First-principles data

| compound | case | theory | shortest center-to-ligand W-Cl distance [angstrom] | longest centre–ligand distance r_max(W–Cl) [angstrom] | W-O internuclear distance [angstrom] | smallest ∠(Cl–W–Cl) [deg] | largest Cl–W–Cl bond angle [deg] | θ_min(Cl–W–O) [deg] |
|---|---|---|---|---|---|---|---|---|
| gaseous WCl5(OH) | name: pentachloro(hydroxo)tungsten | ωB97X-D3(BJ) | 2.267 | 2.327 | 1.842 | 86 | 177 | 83 |
| gaseous WCl5(OMe2) | name: pentachloro(dimethyl ether)tungsten | ωB97X-D3(BJ) | 2.243 | 2.315 | 2.220 | 88 | 177 | 82 |